First-principles data

[DFT (PBEsol)] hexagonal Ag₃As (P6₃/mmc, No. 194): formation enthalpy = 0.13 eV per atom
[PET-OMat-S (machine-learned potential)] monoclinic CuAuAg₆In₄ (Cm, No. 8): formation enthalpy = -0.04 eV per atom